Formula  Symmetry  Functional  Result
Ba6AgAu2N  #146  r²SCAN  EFG V_zz (Ag) -1.10 ×10²¹ V/m²; silver electric field gradient (EFG) asymmetry parameter 0.00; EFG V_zz (N) -0.32 ×10²¹ V/m²; nitrogen electric field gradient (EFG) asymmetry parameter 0.00; magnitude of e²qQ/h at the N site 0.157 MHz; highest ν_NQR(N) 0.118 MHz
Ba2Zn3Sb2O2  #139  r²SCAN  interband part of Im ε(ω) at a photon energy of 3 eV 16; interband part of Im ε(ω) at a photon energy of 5 eV 9.5
Ba2Au7Ga12  #147  r²SCAN  EFG V_zz (Ba) -5.59 ×10²¹ V/m²; barium electric field gradient (EFG) asymmetry parameter 0.00; magnitude of e²qQ/h at the Ba site 31.9 MHz; highest ν_NQR(Ba) 16.0 MHz
Mn3VSb2(PO4)6  #146  r²SCAN+U  mean Bader effective charge Q_B of Mn 1.80 e; mean Bader effective charge Q_B of V 2.34 e; mean Bader effective charge Q_B of Sb 2.12 e; mean Bader effective charge Q_B of P 3.89 e; mean Bader effective charge Q_B of O -1.47 e